Calculated properties

[r2SCAN+rVV10] Fm-3m Pd(100)/C2/m CoGe(001), fit 3: work of separation W_sep = 4.12 J m-2, shortest interatomic distance across the interface = 2.43 angstrom, work function difference (Pd minus CoGe) = 0.571 eV
[r2SCAN+rVV10] Fm-3m Pt(110)/Pnma Pt3Ge2(101), fit 3: work of separation W_sep = 3.44 J m-2, shortest interatomic distance across the interface = 2.30 angstrom, work function difference (Pt minus Pt3Ge2) = 0.546 eV
[r2SCAN+rVV10] Fd-3m La2Zr2O7(110)/C2/m SrBi2O4(100): work of separation W_sep = 0.500 J m-2, shortest interatomic distance across the interface = 2.26 angstrom, interface dipole potential step ΔV = 0.641 eV
[r2SCAN+rVV10] P43212 SiO2(101)/Fd-3m Si(100): work of separation W_sep = 2.01 J m-2, shortest interatomic distance across the interface = 1.68 angstrom, interface dipole potential step ΔV = 0.615 eV
[r2SCAN+rVV10] Im-3m W(110)/P42/m La2Pd2O5(100) (remark: this method failed a lab check: work of separation): work of separation W_sep = 1.65 J m-2
[r2SCAN+rVV10] P-4m2 AlInAs2(001) [zincblende (100)] on P-3m1 MgBe2N2(10-11): work of separation W_sep = 0.587 J m-2, shortest interatomic distance across the interface = 2.44 angstrom, interface dipole potential step ΔV = 0.940 eV
[r2SCAN+rVV10] Fd-3m LaMg2(110) on P-31m Ta2N(10-10), fit 3: work of separation W_sep = 2.95 J m-2, shortest interatomic distance across the interface = 2.13 angstrom, work function difference (LaMg2 minus Ta2N) = -0.710 eV
[r2SCAN+rVV10] Pm-3n Nb3Sn(111)/R-3m Sb2Te2Se(0001) (remark: this method failed a lab check: work of separation): work of separation W_sep = 2.57 J m-2
[r2SCAN+rVV10] P4/mbm Ta3B2(111) on P63/mmc Sr(10-10), fit 3: work of separation W_sep = 2.32 J m-2, shortest interatomic distance across the interface = 2.65 angstrom, work function difference (Ta3B2 minus Sr) = 1.76 eV
[r2SCAN+rVV10] Fm-3m Co2MnGe(100)/Fm-3m Cu(100): work of separation W_sep = 3.60 J m-2, shortest interatomic distance across the interface = 2.43 angstrom, work function difference (Co2MnGe minus Cu) = -0.320 eV
[r2SCAN+rVV10] Pm-3n V3Sb(100)/P213 CoSi(100): work of separation W_sep = 3.51 J m-2, shortest interatomic distance across the interface = 2.19 angstrom, work function difference (V3Sb minus CoSi) = -1.14 eV
[r2SCAN+rVV10] I41/amd GdVO4(100)/Pmn21 Cu2ZnSiS4(010): work of separation W_sep = 0.806 J m-2, shortest interatomic distance across the interface = 2.00 angstrom, interface dipole potential step ΔV = 0.0111 eV
[r2SCAN+rVV10] Fm-3m CaSe(100)/P4mm BaTiO3(110): work of separation W_sep = 0.809 J m-2, shortest interatomic distance across the interface = 2.25 angstrom, interface dipole potential step ΔV = 0.523 eV
[r2SCAN+rVV10] Fm-3m Pt(111)/Pnma YAlO3(100) (remark: this method failed a lab check: work of separation): work of separation W_sep = 1.47 J m-2
[r2SCAN+rVV10] F-43m LiAlSi(110)/P63/mmc MoSe2(0001): work of separation W_sep = 0.356 J m-2, shortest interatomic distance across the interface = 2.81 angstrom, interface dipole potential step ΔV = -0.353 eV
[r2SCAN+rVV10] P63/mmc K3Bi(0001) on Fd-3m Ge(111): work of separation W_sep = 0.801 J m-2, shortest interatomic distance across the interface = 2.74 angstrom, interface dipole potential step ΔV = -2.68 eV
[r2SCAN+rVV10] Fm-3m Ag(100) on F-43m CuI(110) (remark: this method failed a lab check: work of separation): work of separation W_sep = 0.868 J m-2
[r2SCAN+rVV10] I4/m Ba2CaWO6(101) on R-3m Sb2Te3(0001): work of separation W_sep = 0.396 J m-2, shortest interatomic distance across the interface = 3.11 angstrom, interface dipole potential step ΔV = -1.19 eV
[r2SCAN+rVV10] Pbcn V2C(110)/Fm-3m Cu(100), fit 3: work of separation W_sep = 3.79 J m-2, shortest interatomic distance across the interface = 2.33 angstrom, work function difference (V2C minus Cu) = -0.699 eV
[r2SCAN+rVV10] Pnnm NiSb2(010)/P-3m1 Sb2Te(0001): work of separation W_sep = 0.512 J m-2, shortest interatomic distance across the interface = 3.06 angstrom, work function difference (NiSb2 minus Sb2Te) = 0.586 eV
[r2SCAN+rVV10] Fddd Sc2S3(001) on Fd-3m Si(100), fit 3: work of separation W_sep = 0.981 J m-2, shortest interatomic distance across the interface = 2.28 angstrom, interface dipole potential step ΔV = -0.804 eV
[r2SCAN+rVV10] R-3m CdCN2(11-20)/F-43m GaAs(110): work of separation W_sep = 0.988 J m-2, shortest interatomic distance across the interface = 2.02 angstrom, interface dipole potential step ΔV = -0.918 eV
[r2SCAN+rVV10] R-3m PtCoO2(11-20)/I4/mcm Zr2Si(001): work of separation W_sep = 4.70 J m-2, shortest interatomic distance across the interface = 2.04 angstrom, work function difference (PtCoO2 minus Zr2Si) = 0.782 eV
[r2SCAN+rVV10] R-3m Ba2NF(10-14) on F-43m SiGe(110): work of separation W_sep = 1.27 J m-2, shortest interatomic distance across the interface = 1.69 angstrom, interface dipole potential step ΔV = -2.79 eV